DFT results

Q: What does PBEsol ΔSCF on r2SCAN+rVV10 geometries give for a surface Ga atom (bonded to 4 O, and to N of the adsorbate; 2.3 Å below the adsorbate-free surface's top heavy atom) beside intact adsorbed aniline on amorphous InGaZnO4 bearing 6.9 OH groups per square nanometer (at a coverage of 0.86/nm²) (remark: its lab check passed, but had no case like this; one small patch, and a learned potential made the glass; the surface is metastable, as it has a lower form; its calibration, in a metal, may not carry over)?
A: The core-level Ga 2p3/2 binding energy (from the vacuum level of the adsorbate-free surface, calibrated to one measured line) is 1121.95 eV.

Task: estimate the r2SCAN ΔSCF on r2SCAN+rVV10 geometries result for a surface Ga atom (bonded to 3 N; 0.5 Å below the surface's top heavy atom; one of 3 alike) of GaN(0001), with H on three in four of the top Ga atoms (remark: its lab check passed, but had no case like this; the slab has an unscreened polarization field; its calibration, in a metal, may not carry over).
Answer: core-level Ga 2p3/2 binding energy (from the vacuum level, calibrated to one measured line) 1123.48 eV

Q: What does PBEsol ΔSCF on r2SCAN+rVV10 geometries give for a surface Ga atom (bonded to 3 As, and to O of the adsorbate; 0.5 Å below the adsorbate-free surface's top heavy atom) beside intact adsorbed acetic acid on bare GaAs(110) (coverage 0.74 per nm²) (remark: its lab check passed, but had no case like this; its calibration, in a metal, may not carry over)?
A: The core-level Ga 2p3/2 binding energy (from the vacuum level of the adsorbate-free surface, calibrated to one measured line) is 1121.83 eV.

Task: estimate the r2SCAN ΔSCF on r2SCAN+rVV10 geometries result for a surface Ga atom (bonded to 3 O, and to O of the adsorbate; 0.1 Å below the adsorbate-free surface's top heavy atom; Ga-O 1.76 to 1.87 Å, Ga-adsorbate O 1.92 Å) beside reacted acetic acid (split into C2H3O2 (on Ga) and H (on O)) on bare β-Ga2O3(010) (coverage 0.73 per nm²) (remark: its lab check passed, but had no case like this; the surface is metastable, as it has a lower form; its calibration, in a metal, may not carry over; other products may be lower).
Answer: core-level Ga 2p3/2 binding energy (from the vacuum level of the adsorbate-free surface, calibrated to one measured line) 1123.00 eV